* rutile GeO2 (P42/mnm, tetragonal), sulfur interstitial migration, path: the lowest for long-range travel along one line, charge +2: DFT (r2SCAN) (remark: a rival form or path lies close; not checked against measurements) migration energy Em at ΔV/V0 = -1.5% (hydrostatic) 2.405 eV, migration energy Em at ΔV/V0 = +1.5% (hydrostatic) 2.340 eV, migration barrier Em (ε_biaxial = -2%, (001) plane) 2.725 eV, migration barrier Em (ε_biaxial = +2%, (001) plane) 1.876 eV, migration energy at -1% strain under uniaxial stress along [100], most favorable orientation 2.451 eV, migration energy at +1% strain under uniaxial stress along [100], most favorable orientation 2.339 eV